First-principles data

Na2MnCl4 [Pbam, #55] | r2SCAN+U | theoretical least direct gap: 4.44 eV
LiAlGeO4 [Imma, #74] | DFT (r2SCAN) | theoretical least direct gap: 4.83 eV
Bi2GeO5 [Cmc21, #36] | DFT (r2SCAN) | theoretical least direct gap: 3.13 eV [measured: Bi2GeO5 (orthorhombic, Cmc21): optical gap 3.35 eV (powder, nanostructure, from absorption edge near 370 nm, nanosheet microflowers, UV-vis diffuse reflectance)]
BaCaMg4Sb4 [P-3m1, #164] | hybrid DFT (HSE06) | theoretical least direct gap: 2.03 eV
Mg(BrO3)2 [P21, #4] | hybrid DFT (HSE06) | theoretical least direct gap: 6.02 eV
Li5CuO3 [Immm, #71] | r2SCANh | theoretical least direct gap: 3.87 eV | density: 2.89 g/cm³ | energy above competing phases: 84 meV/atom
Rb3Sb7 [R3m, #160] | HSEsol | theoretical least direct gap: 1.75 eV | density: 4.27 g/cm³ | energy above competing phases: 46 meV/atom
YbZr2O5 [Cmcm] | hybrid DFT (HSE06) | theoretical least direct gap: 1.65 eV
ZnBe2N2 [Cm, #8] | r2SCANh | theoretical least direct gap: 3.94 eV | density: 4.51 g/cm³
BaAg2Te2 [I4/mmm, #139] | HSEsol | theoretical least direct gap: 1.28 eV | density: 7.16 g/cm³ | energy above competing phases: 32 meV/atom
Na4NiOF4 [P4/nmm] | DFT (r2SCAN) | theoretical least direct gap: 2.48 eV
Bi2O2S [I4/mmm, #139] | HSE06+D3 | theoretical least direct gap: 2.38 eV | theoretical band gap with spin-orbit coupling: 1.23 eV | density: 9.54 g/cm³ | energy above competing phases: -38 meV/atom
Ba4Ni3O9 [P312, #149] | r2SCAN+U | theoretical least direct gap: 1.98 eV
Na3Fe2O4 [C2221, #20] | DFT (r2SCAN) | theoretical least direct gap: 0.87 eV
CsNbN2 [Fd-3m] | hybrid DFT (HSE06) | theoretical least direct gap: 2.57 eV
SrAlTaO5 [C2/c, #15] | hybrid DFT (HSE06) | theoretical least direct gap: 5.67 eV | density: 5.86 g/cm³ | energy above competing phases: -5 meV/atom
Tl2AgAsS4 [Fddd, #70] | hybrid DFT (HSE06) | theoretical least direct gap: 2.15 eV
4H diamond (C) [P63/mmc, #194] | hybrid DFT (HSE06) | theoretical least direct gap: 6.70 eV [measured: C (diamond, Fd-3m): smallest direct gap 7.2 eV (298 K)]
PNH2F2 [P21/c, #14] | r2SCAN+D4 | theoretical least direct gap: 4.95 eV
RbK3O2 [P42/mcm, #132] | hybrid DFT (HSE06) | theoretical least direct gap: 2.96 eV
Tl3PS4 [C2/m, #12] | hybrid DFT (HSE06) | theoretical least direct gap: 2.48 eV [measured: Tl3PS4 (Pnma): band gap 2.0 eV (from S K emission and absorption edges, error 0.2 eV, X-ray emission and absorption)]
CsCdAuS2 [Cmme, #67] | hybrid DFT (HSE06) | theoretical least direct gap: 3.50 eV | density: 5.68 g/cm³ | energy above competing phases: 1 meV/atom
Ho2(BF4)3F3 [P63/mmc] | hybrid DFT (HSE06) (remark: 4f levels left out) | theoretical least direct gap: 8.98 eV
RhAsSe [Pca21] | hybrid DFT (HSE06) | theoretical least direct gap: 2.01 eV
Al2SiCN2 [Cmc21, #36] | hybrid DFT (HSE06) | theoretical least direct gap: 4.94 eV
BaCuSeI [Cc] | hybrid DFT (HSE06) | theoretical least direct gap: 2.95 eV
Zn2MnO4 [Imma] | DFT-PBE | theoretical least direct gap: 0.71 eV
NaBe4P3 [P4/mmm, #123] | hybrid DFT (HSE06) | theoretical least direct gap: 1.68 eV
Li5BiI4 [C2/m, #12] | hybrid DFT (HSE06) | theoretical least direct gap: 1.62 eV
Pb3(CO3)2F2 [C2/m] | hybrid DFT (HSE06) | theoretical least direct gap: 4.97 eV
Li2NiMn3O8 [R-3m, #166] | r2SCAN+rVV10 | theoretical least direct gap: 0.95 eV
KPaF6 [Fm-3m, #225] | DFT (r2SCAN) | theoretical least direct gap: 5.13 eV